We ran PBEsol+DMFT on TaMoVO₆ [P4̄2₁m, tetragonal] and found that its largest long-lived d-shell local moment in the paramagnetic state is 0.641 μB, its largest instantaneous d-shell magnetic moment is 1.727 μB and its ratio of the quasiparticle effective mass to the band mass is 1.587.

When an Au atom occupying a Pd lattice site (Au_Pd) in Zn₂PdMg₅ [Fmmm, orthorhombic] (1 out of 8) is calculated with PBEsol, the energy of substitution is -0.13 eV.

When GaAl₇N₄P₄ [P1, triclinic] is calculated with evGW0@PBEsol, the theoretical bandgap is 1.06 eV.

We ran r²SCAN+SOC on the TaTi₂Ge (110) surface [P4/mmm, tetragonal] (7.0-Å-thick slab) and found that its workfunction is 4.49 eV.

We ran vdW-DF-C09 on a neutral Cr vacancy (next to 4 Cr and 4 V) in VCr5 [Cmmm] (24-atom cell, V-rich) (remark: doubtful: it includes the strain energy of another functional's geometry) and found that its E_f is 3.21 eV.

We ran r2SCAN on the RuNiBaGe₂ (100) surface [I4̄m2, tetragonal] (6.1-Å-thick slab) and found that its E_surf is 1.26 J/m2.

When a S atom occupying an I lattice site (S_I) in a sheet of MnCa₂I₆ (1 out of 24) is calculated with vdW-DF-C09 (remark: doubtful), the ionization potential is 6.04 eV.

We ran r²SCAN-L on the neutral C interstitial (Cᵢ) in Th₇Te₁₂ [P6̄, hexagonal] (Te-rich limit, 38-atom supercell) (remark: doubtful: it includes the strain energy of another functional's geometry) and found that its E_f is 0.15 eV.

When OsBaF₆ [R3̄m, rhombohedral] is calculated with HSE06, the highest spin moment of any atom is 1.244 μB.

We ran r²SCAN+D3(BJ) on a Bi atom occupying a Se lattice site (Bi_Se) (site 3 of 3) in ZrSe₃ [P2₁/m, monoclinic] (x_Bi = 16.7%) and found that its cell length a is 5.504 Å, its b-axis length is 3.691 Å, its c-axis lattice parameter is 9.873 Å, its average distance from the dopant site to its 4 nearest neighbors is 3.054 Å and its change in average atomic volume is 3.698 %.

We ran OFR2 on a Ni atom occupying a Pt lattice site (Ni_Pt) in A15 PtNb₃ (x_Ni = 25%) (remark: doubtful: the average over energy may be far from the value at the Fermi level itself, and can even change the other way) and found that its N(E) within ~0.4 eV of EF is 1.059 states/eV per atom.

We ran HSEsol on TiWCoPt [Pmmm] and found that its N(E) within ~0.4 eV of EF is 0.617 states/eV per atom.

When the Pd₅Te (010) surface [C2/m, monoclinic] (11.9-Å-thick slab) is calculated with PBEsol, the N(E) within ~0.2 eV of EF is 0.652 states/eV per atom.

We ran r2SCAN on a neutral K monovacancy (V_K) (next to 6 I) in AuK₅I₄ [I4/mmm, tetragonal] (30 atoms/cell) and found that its total spin moment per cell is 1 μB and its highest spin moment of any atom is 0.312 μB.

When a Cl atom occupying a Se lattice site (Cl_Se) (next to 3 Pb and 3 Sn) in SnPb₂S₂Se [P1, triclinic] (1 out of 6) is calculated with r2SCAN, the cell length a is 6.051 Å, the b-axis length is 7.355 Å, the c-axis lattice parameter is 8.538 Å, the average distance from the dopant site to its 6 nearest neighbors is 3.159 Å and the change in average atomic volume is 0.273 %.

When neutral interstitial Sr (Srᵢ) in Ga₄AuSr₂Ge₃ [P4̄m2, tetragonal] (40-atom supercell, elemental reference states) is calculated with PET-OMat-S (machine-learned potential), the E_f is 1.71 eV.